DFT results

rhombohedral Zn3SmAs4 (R3m, no. 160); r²SCAN; formation energy -0.55 eV/atom